DFT results

According to BEEF-vdW, Pd substituting for Pt (next to 8 Pt and 4 Y) in YMnPt6 (P4/mmm) (substitution level 1/24) (remark: doubtful: it includes the strain energy of another functional's geometry) has a substitution energy of 0.13 eV.
At the HSE06 level, a thin (001)-oriented layer of NbIr (approximately 10 Å thick, with Ta on the outermost Nb sites) shows an average DOS within approximately ±0.2 eV of the Fermi level of 0.597 states/eV per atom.
At the HSE06 level, scheelite-type strontium tungstate shows a volume of 14.8 Å³/atom.
At the PET-OMat-S (machine-learned potential) level, YNi2Zn4 (I4/mmm) (remark: without LO-TO splitting) shows a highest Γ-point phonon frequency of 247 cm⁻¹.
At the PBEsol+SOC level, Sc2Mn2CoAl (C2/m) shows a total magnetic moment per atom of 0.28 μB per atom.
According to AM05, Hf2Pt3Ni3 (P6_3/mmc) has an average DOS within approximately ±0.4 eV of the Fermi level of 0.216 states/eV per atom.
At the r2SCAN+SOC level, the (10-10) surface plane of La3Rh2In3 (P-62m) (6.6 Å thick film) (remark: doubtful: it includes the strain energy of another functional's geometry) shows a surface energy of 0.91 J/m².
According to HSE06, ZnCd2HgTe4 (P-42m) (remark: doubtful: it includes the strain energy of another functional's geometry) has an excess enthalpy over a mechanical mixture of P-43m ZnHg3Te4 and P-43m ZnCd3Te4 of 0.779 meV atom⁻¹.
At the PBEsol level, Cu substituting for Fe in lithium iron silicate (Pmn2_1) (substitution level 1/4) (remark: doubtful) shows a calculated maximum bandgap in the neighbourhood of the Fermi energy of 0.323 eV.
At the r2SCAN+SOC level, Lu substituting for Y in YIr2GaSi (P4/nmm) (substitution level 1/8) shows an average DOS within approximately ±0.4 eV of the Fermi level of 0.448 states/eV per atom.
According to TM, InGa2AlO6 (R-3) has an orientationally averaged effective hole mass (harmonic average) of 1.864 mₑ.
According to HSE06, V2Nb2C3Si (P3m1) has an average DOS within approximately ±0.4 eV of the Fermi level of 0.398 states/eV per atom.
According to HSE06, Ta substituting for Hf (next to 3 N) in Hf3Zr3CN3 (Cm) (substitution level 1/9) has an average DOS within approximately ±0.4 eV of the Fermi level of 0.305 states/eV per atom.
At the r2SCAN level, Si substituting for Ga (4-fold site) in SrFeGa4 (Pmma) (substitution level 1/16) shows an average DOS within approximately ±0.4 eV of the Fermi level of 0.393 states/eV per atom, a spin polarization near the Fermi level of -33.81 % and a maximum local spin moment of 2.000 μB.
At the r2SCAN level, Mg2Pd3Zn4 (C2/m) shows a unit-cell parameter a of 9.046 Å, a unit cell dimension b of 3.915 Å, a c of 8.207 Å, a volumetric mass density of 7.847 g cm⁻³, a ⟨d_NN⟩ of 2.626 Å and a β (conventional cell) of 113.6 °.
At the HSE06 level, the (010) surface plane of Ba2AuCu (Amm2) (9.1 Å thick film) shows a WF of 2.65 eV.